Simulation summary

Task: estimate the PBE0-D3(BJ)/SMD//B3LYP-D4 with 12 explicit outer waters result for the aqueous equilibrium [Co(H2O)6]²⁺ + C8H4O4²⁻ ⇌ [Co(C8H4O4)(H2O)5] + H2O (ligand, in any protonation state: phthalate) (remark: the same calculation in ωB97M-V/SMD missed its lab check; the method's mean absolute error on like measurements is 3.3 log units).
Answer: log10 of the stability constant at 25 °C 4.1

Task: estimate the r2SCAN on r2SCAN+rVV10 geometries result for an N atom (in C2H7InNO; bonded to 2 C and In, and to Zn of the surface) of the adsorbed product of the step O-In(NMe2)2* + H2O → O-In(NMe2)(OH)* + HNMe2 (earlier: In(NMe2)3 monomer binds at O-H and loses NMe2 as HNMe2) on hydroxylated wurtzite ZnO(0001), with 5.6 bridging OH per nm² (coverage 0.92 per nm²) (remark: the slab has an unscreened polarization field; the product may have lower forms).
Answer: ground-state Bader charge of N -1.21 e, Bader charge on core-ionised N, counting the hole's positive charge -1.18 e and Bader electron gain ΔN of the adsorbate in response to core ionization (overestimates the transferred charge) 0.30

Q: What does transition-state theory on RPBE with r2SCAN+rVV10's prefactor give for a single Cl adatom on Au(100) (remark: the same calculation in r2SCAN+rVV10 missed its lab check on barriers)?
A: The k_hop per path along the easiest direction (T = 25 °C) is 8.1e+09 s⁻¹, the k_hop per path along the easiest direction (T = 100 °C) is 2.6e+10 s⁻¹ and the k_hop per path along the easiest direction (T = 250 °C) is 1e+11 s⁻¹.

Q: What does r2SCAN+rVV10//rev-vdW-DF2 give for the reaction Co(Me-amd)2(g) + 2 SiH2I2(g) → CoSi2(s) + 2 C2H2(g) + 4 HCN(g) + 7 H2(g) + 2 I2(g) (Me-amd: N,N'-dimethylacetamidinate) (remark: this method missed its lab check, putting depositions too far uphill)?
A: The reaction energy without zero-point or thermal corrections is 13.70 eV, the reaction free energy at 200 °C with each gas at 1 bar is 4.59 eV, the reaction free energy at 300 °C with each gas at 1 bar is 3.03 eV and the reaction free energy at 400 °C with each gas at 1 bar is 1.46 eV.

Task: estimate the DFT-HSE06 result for the (Si_Hf + C_O) complex in monoclinic HfO2 in P21/c (at the O site with 4 Hf neighbors (average distance 2.20 Å), spin moment 1 μB in the -1 charge state and 0 μB in the -2 charge state) (remark: one charge is never the lowest (negative U)).
Answer: double acceptor level (−1/−2) above Ev 3.37 eV and double acceptor level (−1/−2) below Ec 2.35 eV

Q: What does DFT-r2SCAN give for a Zn_i center in TaN in P-6m2?
A: The Zn Bader charge is 0.03 e, the magnetic moment on the Zn atom is 0 Bohr magnetons, the relaxation volume is 15.4 Å3, the closest Zn-N contact is 1.87 Å and the closest Zn-Ta contact is 2.37 Å.

Q: What does PBE0-D3(BJ)//ωB97X-D3(BJ) give for the gas-phase abstraction TaH3Cp2 + NH2 → TaH2Cp2 + NH3 (remark: the same calculation in ωB97M-V missed its lab check on transition metals' reaction enthalpies; strong spin-orbit coupling is left out)?
A: The 298 K reaction enthalpy is -179.5 kJ mol⁻¹.

Q: What does RPBE + transition-state theory with a kT/h prefactor give for an O vacancy near the interface of SiO2 on 4H-SiC, polar (0001)/(000-1) faces (3.1 Å into the amorphous SiO2 from interface 1, the Si face, (0001), of 4H-SiC against SiO2, total charge 0, reaction: Si-Si + NH3 → Si-NH2 + H-Si) (remark: one path at one site in one model; the bonds that change differ from those named; an end point may not be fully relaxed; the products have a lower arrangement; not checked against measurements)?
A: The log10(k_reverse [s⁻¹]) at 125 °C, incl. ZPE is -12.8 and the log10(k_reverse [s⁻¹]) at 400 °C, incl. ZPE is -2.0.